Formula; Symmetry; System; Functional; Remark; Result; measured
WMo; P2₁/m; (001) facet, 10.3 Å thick; r2SCAN; doubtful: it includes the strain energy of another functional's geometry; surface formation energy 3.60 J/m^2; -
Hf₃TiSi₂C₆; P31m; -; LDA; doubtful: the cell and its end members may not have kept one structure; energy relative to the composition-weighted average of HfSiC₂ and HfTiC₂ in their P3m1 forms 56.09 meV per atom; -
Ba₃Zr₂SnO₉; Cmmm; -; TPSS; -; computed bandgap energy 3.80 eV; -
Hf₆NbN₇; R3̄m; -; PET-OMAD-S (machine-learned potential); -; "elastic stiffness constant C44 203.2 GPa; Poisson's ratio (Voigt–Reuss–Hill average) 0.247"; -
rhombohedral GeSe; -; two-dimensional crystal, 3 ML; rev-vdW-DF2; -; "average nearest-neighbor distance 2.588 angstrom; vertical height h between the lowest and highest atoms 9.175 angstrom; mean interlayer d-spacing 3.888 angstrom"; -
Al₂S₃; R3̄c; Sᵢ⁰ defect, supercell size: 30 atoms; PBEsol; -; maximum host-atom displacement Δr_max 0.785 angstrom; -
Ga4AlP5; Imm2; neutral P vacancy (next to 2 Al and 2 Ga), 30-atom cell, from the pure elements; PET-OMat-S (machine-learned potential); -; formation energy 3.46 eV; -
In₃Ga₂As₃Sb₂; Cm; V_Sb⁰ defect (next to 4 In), 30-atom supercell, referenced to the pure elements; WC; doubtful: it includes the strain energy of another functional's geometry; formation energy 1.51 eV; -
Li₆AsPO₈; Pm; -; r²SCAN0; doubtful: it includes the strain energy of another functional's geometry; energy relative to the composition-weighted average of Li₃PO₄ and Li₃AsO₄ in their Pmn21 forms 1.881 meV per atom; -
InGaP₂; Pmn2₁; -; PBE; -; computed smallest valence-to-conduction band gap at the same k-point 0.788 eV; Ga0.5In0.5P (alloy, F-43m): band gap 1.98 eV
Zn₅S₃Se₂; R3m; (112̄0) facet, 5.8 Å thick; PET-MAD-S 1.6 (machine-learned potential); -; surface formation energy 0.50 J/m^2; -
B2 AuZn; Pm3̄m; Bᵢ⁰ defect, supercell size: 32 atoms; PBE; -; maximum host-atom displacement Δr_max 0.464 angstrom; -
Ga₂AlN₃; Immm; (010) facet, 4.2 Å thick; LDA; -; EA 3.45 eV; -
GeSi₃O₈; Immm; Ag_Si defect (site 2 of 2), 1-in-9 replacement; PBE; doubtful; "M_tot per cell 0.500 μB; maximum local spin moment 0.193 μB"; -
SrCaGe; Pnma; (001) facet, 18.4 Å thick; PBEsol+D3(BJ); doubtful: it includes the strain energy of another functional's geometry; surface formation energy 1.03 J/m^2; -
NaAgO; I4/mmm; (110) surface, 6.6 Å film; PBEsol; -; surface formation energy 0.33 J/m^2; -
W; -; (110) film, about 11 Å thick, with Au for the outermost W; PBEsol; -; "average nearest-neighbor distance 2.710 angstrom; vertical height h between the lowest and highest atoms 9.014 angstrom; shortest interatomic distance between a substituted site and the remainder of the film 2.803 angstrom"; -
HfSnS₄; Imma; (110) facet, 5.1 Å thick; HSE06@PBE; -; E_vac − E_VBM 6.62 eV; -
HfZrO₄; P2₁; (100) facet, 15.3 Å thick; WC; doubtful: it includes the strain energy of another functional's geometry; surface formation energy 1.73 J/m^2; -
Ga₂Al₅PAs₆; Cm; -; PBE; -; "calculated density 3.859 g/cm3; average nearest-neighbor distance 2.456 angstrom; unit-cell parameter a 13.38 angstrom; b-axis length 4.036 angstrom; cell length c 12.09 angstrom; interaxial angle β in the conventional cell 95.73 degrees"; -
HfSiC₂; R3m; As_C defect (next to 1 Hf and 3 Si), 1-in-14 replacement; SevenNet-l3i5 (machine-learned potential); -; substitution energy E_sub -1.51 eV; -
Mn₂Al₂PbGe; P4mm; -; PBE; doubtful: it includes the strain energy of another functional's geometry; ΔEf 0.11 eV per atom; -
BVCGe; R3m; two-dimensional crystal, 1L nanosheet; LDA; doubtful; work function Φ 6.44 eV; -
GaAlN₂; R3m; Ga_Al⁰ defect, 28-atom supercell, referenced to the pure elements; PET-OMat-S (machine-learned potential); -; formation energy 1.84 eV; -
NbRh; P4/mmm; Mo_Nb defect, 1-in-16 replacement; PBEsol; -; N(E) within ~0.4 eV of EF 0.816 states/eV per atom; -
Na₂FBr; R3̄m; Naᵢ⁰ defect, supercell size: 52 atoms; PBEsol; -; maximum host-atom displacement Δr_max 1.675 angstrom; -
MgZn₂S₂Se; P3m1; (112̄0) facet, 4.0 Å thick; HSE06@PBE; -; EA 3.10 eV; -
Cd₃Hg₃Se₅Te; P3m1; Seᵢ⁰ defect, supercell size: 36 atoms; PBEsol; -; computed electronic gap between occupied and empty levels 0.000 eV; -
AlGa₅Se₃S₃; -; Se_Ga⁰ defect (next to 1 Al, 2 S and 1 Se) in a sheet, supercell size: 36 atoms; PBE; doubtful; EA 5.51 eV; -
HfSTe; P3m1; -; PBE+D3(BJ); -; "N(E) within ~0.2 eV of EF 0.227 states/eV per atom; Fermi velocity averaged over the Fermi surface 3.904 10⁵ m/s"; -
C54-TiSi₂; -; -; PET-MAD-S 1.6 (machine-learned potential); -; ΔEf -0.53 eV per atom; formation enthalpy -42.9 kcal/mol, or -0.62 eV/atom (298 K)
InGa₂Al₂Sb₅; R3m; -; PET-OMAD-S (machine-learned potential); -; "Hill shear modulus 25.28 GPa; VRH-averaged elastic modulus E 64.44 GPa; elastic stiffness constant C11 86.58 GPa; elastic stiffness constant C12 30.59 GPa; elastic stiffness constant C13 25.46 GPa; elastic stiffness constant C33 92.65 GPa"; -